First-principles data

Ca2SSe [R-3m] by HSE06 -> calculated bandgap energy 3.12 eV
HfPdNi2Ge2 [P4mm], +3% biaxial strain in the (001) plane, other dimensions held by WC -> calculated bandgap energy 0.00 eV
Ag2HgGeTe4 [I-42m], +1.5% biaxial strain in the (100) plane by PBEsol+D3(BJ) -> calculated bandgap energy 0.00 eV
AgBiF4 [I41/amd], +0.8% biaxial strain in the (001) plane by CAM-B3LYP -> calculated bandgap energy 8.07 eV
Cs4AuHCl2 [P2/m], +0.5% uniaxial strain along [010] by HSE06 -> calculated bandgap energy 3.27 eV
RbKHgTe [F-43m] by HSE06 -> calculated bandgap energy 2.47 eV
RbK3Na4S4 [I4mm], +3.6% shear strain between [100] and [001] by AM05 -> calculated bandgap energy 2.48 eV
GaAl2P2As [P3m1], +2.25% biaxial strain in the (0001) plane, other dimensions held by HSE06 -> calculated bandgap energy 2.15 eV
ZnPt2Ga [I4/mmm] by WC -> calculated bandgap energy 0.00 eV
MgCdZn2S4 [P-42m], +2% biaxial strain in the (001) plane by mBEEF -> calculated bandgap energy 2.75 eV
Rh4As4Se3S [Cm] by r2SCAN+D3(BJ)-ATM -> calculated bandgap energy 0.00 eV
bixbyite In2O3 by DD-r2SCANH -> calculated bandgap energy 3.51 eV; vs expt.: band gap = 2.6 eV (cubic, indirect, forbidden)